PdAu (P2/m)
functional: r²SCAN
reflectance (450 nm): 52 %
reflectance (550 nm): 57 %
reflectance (633 nm): 61 %
reflectance (650 nm): 61 %